With optB88-vdW on rev-vdW-DF2 geometries, we obtain for an ordered monolayer of the sulfonic acid C8H18O3S (R-SO3H → RSO3* + H*, R = octyl, H* on a surface anion) on bare monoclinic HfO2(-111) (4.58 molecules per nm², 2 per cell) (remark: not checked against measurements) a reaction energy per molecule (from the uncoated surface and the gas, negative if favourable) of -3.26 eV.
With r2SCAN+rVV10 on rev-vdW-DF2 geometries, we obtain for an ordered monolayer of the thiol C4H10S (R-SH → RS* + ½ H2, R = butyl) on bare Cu(100) (4.51 molecules per nm², 2 per cell) (remark: not checked against measurements; without the metal adatoms that real thiolates bind) a reaction energy per molecule (from the uncoated surface and the gas, negative if favourable) of -1.96 eV.
Calculations on an ordered monolayer of the carboxylic acid C9H18O2 (R-COOH → RCOO* + H*, R = octyl, H* on a surface anion) on bare α-Al<sub>2</sub>O<sub>3</sub>(0001) slab (surface density 5.11 molecules per nm², 1 in each cell) with r2SCAN+rVV10 on rev-vdW-DF2 geometries (remark: not checked against measurements) yield a reaction energy per molecule (from the uncoated surface and the gas, negative if favourable) of -2.87 eV.
With optB88-vdW on rev-vdW-DF2 geometries, we obtain for an ordered monolayer of the carboxylic acid C13H10O2 (R-COOH → RCOO* + ½ H2, R = biphenyl-4-yl) on clean tungsten (110) surface (surface density 3.54 molecules per nm², 1 in each cell) (remark: not checked against measurements; a carboxylate has bent over, and binds through its carbon too) a reaction energy per molecule (from the uncoated surface and the gas, negative if favourable) of -3.01 eV.